Computed values

Crystal	Symmetry	System	Theory	Remark	Result
magnesium tin selenide (Mg3SnSe4)	I-42m, No. 121	lead atom occupying a tin lattice site (Pb_Sn), 1 out of 5	GW (G₀W₀@r²SCAN)	-	calculated maximum bandgap in the neighbourhood of the Fermi energy 2.045 eV; calculated energy gap between occupied and unoccupied states 2.045 eV
Mg3BN3	P4/mmm, No. 123	lutetium atom occupying a magnesium lattice site (Lu_Mg) (4-fold site), 1 out of 12	r2SCAN meta-GGA	-	a 3.153 Å; unit-cell parameter c 7.669 Å; average distance from the dopant site to its 4 nearest neighbors 2.278 Å; relative variation of the volume per atom 2.648 %
Mn2GeS4	Fd-3m, No. 227	-	DFT-LDA	-	density of electronic states g(E) within roughly 0.4 eV on either side of the Fermi level 0.562 states/eV per atom; spin polarization near the Fermi level 16.14 %
intermetallic CoAg	P-3m1, No. 164	(10-10) surface, slab thickness = 4.7 Å	r2SCAN meta-GGA	-	density of electronic states g(E) within roughly 0.2 eV on either side of the Fermi level 0.590 states/eV per atom; spin polarization near the Fermi level -48.80 %; max. atomic spin moment m_s 2.057 Bohr magnetons
Sc2Ge3S3Te3	R3m, No. 160	phosphorus atom occupying a sulfur lattice site (P_S) (site 3 of 3), P doping level: 11.1%	SOGGA	-	density of electronic states g(E) within roughly 0.4 eV on either side of the Fermi level 0.268 states/eV per atom
LaFeAl2O6	R3	-	DD-r²SCANH	not the ground state	calculated maximum bandgap in the neighbourhood of the Fermi energy 4.178 eV; calculated energy gap between occupied and unoccupied states 4.178 eV; max. atomic spin moment m_s 4.180 Bohr magnetons
intermetallic LaAu4	I4/mmm, No. 139	(0 0 1) surface, slab thickness = 7.2 Å	HSE06 hybrid DFT	doubtful: it includes the strain energy of another functional's geometry	surface formation energy 0.79 J/m²
In3Ga5P5As3	Pmm2	neutral As vacancy (next to 2 Ga and 2 In), 32-atom cell	r2SCAN meta-GGA	-	mean outward NN displacement Δr around the defect -0.183 Å; displacement d_max of the most displaced host atom 1.173 Å
intermetallic MgZrPdCu	F-43m, No. 216	neutral magnesium-on-palladium antisite (Mg_Pd), supercell size: 32 atoms	r²SCAN+SOC	-	density of electronic states g(E) within roughly 0.4 eV on either side of the Fermi level 0.598 states/eV per atom
gold aluminum sulfide (AuAlS2)	P42/m, No. 84	neutral gold vacancy (V_Au), supercell size: 32 atoms	HSE06 hybrid DFT	-	calculated maximum bandgap in the neighbourhood of the Fermi energy 3.685 eV; calculated energy gap between occupied and unoccupied states 0.163 eV; total spin moment per cell 1 Bohr magnetons; max. atomic spin moment m_s 0.249 Bohr magnetons
Ca6PtO8	Fm-3m	neutral O interstitial, 30-atom cell	HSE06 hybrid DFT	-	calculated maximum bandgap in the neighbourhood of the Fermi energy 3.345 eV; calculated energy gap between occupied and unoccupied states 3.345 eV
scandium hafnium boride (ScHf2B6)	P-31m, No. 162	tungsten atom occupying a hafnium lattice site (W_Hf), 1 out of 12	GGA-PBEsol	-	density of electronic states g(E) within roughly 0.4 eV on either side of the Fermi level 0.134 states/eV per atom
Tc2P3	-	(100) film, about 10 Å thick, with As for the outermost P	GGA-PBEsol	-	density of electronic states g(E) within roughly 0.2 eV on either side of the Fermi level 0.625 states/eV per atom
intermetallic Hf2Ni2Zn3	C2/m, No. 12	-	DFT-LDA	-	density of electronic states g(E) within roughly 0.2 eV on either side of the Fermi level 0.573 states/eV per atom
Co4SiGe	Pmn21	-	GGA-PBEsol	-	calculated band-gap energy 0.00 eV
RbCaBrI2	P21/m, No. 11	tellurium atom occupying a bromine lattice site (Te_Br), 1 out of 6	r2SCAN meta-GGA	-	total spin moment per cell 1 Bohr magnetons